DFT results

We ran r2SCAN+SOC on the (110) surface plane of Ti-Mo-Rh compound Ti2Mo2Rh [I4/mmm] (film thickness 4.4 Å) and found that its N(E) within ~0.2 eV of E_F is 1.242 states/eV per atom.
When AlSF [P3m1] is calculated with HSE06+BSE, the binding energy of the first direct exciton is 1.057 eV, the lowest optically allowed excitonic transition energy is 5.000 eV and the RI at 589 nm (incl. excitons) is 2.016.
When neutral V_Mn in Mn-Pd-Ag compound Mn2Pd9Ag [P4/mmm] (48-atom simulation cell, with respect to the elemental phases) is calculated with BEEF-vdW (remark: doubtful: it includes the strain energy of another functional's geometry), the defect formation enthalpy ΔH_f is 2.0 eV.
We ran PBEsol on Sb substituting for Sn in Ca6Sn2NF [I4/mmm] (1 in 6) and found that its substitution energy is -0.2 eV.
When Cu_Ni in hexagonal close-packed Ni (on 1 of 36 sublattice sites) is calculated with r2SCAN, the substitution energy is 0.2 eV.
When the (110) surface plane of Mn-Fe-Pd-Ni compound Mn2FePdNi2 [P4mm] (film thickness 7.7 Å) is calculated with r2SCAN, the N(E) within ~0.2 eV of E_F is 0.482 states/eV per atom, the spin polarization around the Fermi energy is -44.31 % and the max. atomic spin moment m_s is 4.266 Bohr magnetons.
When the (001) surface plane of cadmium tin telluride (CdSn4Te5) [I4/mmm] (film thickness 15.5 Å) is calculated with r2SCAN (remark: doubtful), the workfunction is 4.4 eV.
We ran HISS on the (100) surface of Au3Ag5 [I-4m2] (10.2 Å film) and found that its N(E) within ~0.2 eV of E_F is 0.217 states/eV per atom.
We ran PET-OMat-S (machine-learned potential) on neutral Cr_V in V-Cr compound VCr3 [P4/mmm] (Cr-rich limit, 32-atom supercell) and found that its defect formation enthalpy ΔH_f is -0.1 eV.
We ran HSE06 on aluminum indium arsenide (AlIn8As9) [Cm] (dopant pair: middle) and found that its computed widest DOS gap near the Fermi level E_F is 0.661 eV, its computed HOMO-LUMO gap is 0.661 eV and its E_int of the pair (< 0 for attraction) is -0.052 eV.
We ran SCAN on As_Si (next to 4 Hf, 2 Si and 3 Zr) in hafnium zirconium silicide (HfZrSi2) [Amm2] (on 1 of 12 sublattice sites) and found that its N(E) within ~0.4 eV of E_F is 0.353 states/eV per atom.
When the (001) surface plane of Ir-Rh compound IrRh8 [I4/mmm] (film thickness 7.6 Å) is calculated with PET-OMAD-S (machine-learned potential), the specific surface energy is 2.7 J/m^2.
We ran HSE06 on B_S in niobium sulfide (NbS) [P3m1] (on 1 of 18 sublattice sites) and found that its N(E) within ~0.4 eV of E_F is 0.457 states/eV per atom.
When the (010) surface plane of rubidium vanadium oxide (RbVO3) [Pbcm] (film thickness 11.3 Å) is calculated with r2SCAN, the specific surface energy is 0.3 J/m^2.
When the (10-10) surface of ZrCoC [P-62m] (20.6 Å film) is calculated with LDA, the workfunction is 2.8 eV.
When the (11-20) surface of AcScTeO6 [P312] (10.7 Å film) is calculated with LDA (remark: doubtful: it includes the strain energy of another functional's geometry), the specific surface energy is 1.4 J/m^2.
We ran HSE06 on Na substituting for Ca in Ca2FePbO6 [P21/c] (1 in 8) (remark: not the ground state) and found that its computed widest DOS gap near the Fermi level E_F is 1.358 eV, its computed HOMO-LUMO gap is 1.358 eV, its net spin magnetisation per cell is 15 Bohr magnetons and its max. atomic spin moment m_s is 3.424 Bohr magnetons.
When the Ni-Sn compound Ni2Sn3 [R-3c] is calculated with r2SCAN (remark: doubtful: the cell is unstable against strain in DFT), the elastic modulus C11 is 92.56 GPa, the elastic modulus C12 is 110.1 GPa, the elastic modulus C13 is 84.66 GPa, the elastic modulus C33 is 121.1 GPa and the elastic modulus C44 is 38.82 GPa.
When the Sr6S5Se (010) surface [C2/m] (film thickness 19.1 Å) is calculated with v2-sregTM, the computed band-gap energy is 2.2 eV.
We ran r2SCAN+rVV10 on the Ti-Ru-Co-Al compound TiRuCoAl [F-43m] and found that its V/N is 13 Å3/atom.
When Nb_Zr (site 3 of 4) in Zr4HfCN4 [I4mm] (on 1 of 20 sublattice sites) is calculated with HSE06, the N(E) within ~0.4 eV of E_F is 0.232 states/eV per atom.
We ran PBEsol on V substituting for Sn in Ag2HgSnS4 [Pmn21] (1 in 4) and found that its net spin magnetisation per cell is 0.926 Bohr magnetons and its max. atomic spin moment m_s is 0.748 Bohr magnetons.
We ran HSE12s on As_Sn in Ca-Pt-Sn compound Ca2Pt2Sn [C2/m] (on 1 of 6 sublattice sites) and found that its N(E) within ~0.4 eV of E_F is 0.338 states/eV per atom.
We ran PBEsol on the Nb2CSb (11-20) surface [R-3m] (film thickness 6.5 Å) and found that its specific surface energy is 2.1 J/m^2.